First-principles data

Compound; Symmetry; Functional; Spin magnetic moment of O [μ_B]
tetragonal KO2; I4/mmm; RPBE; 0.32
tetragonal CsO2; -; vdW-DF-cx; 0.33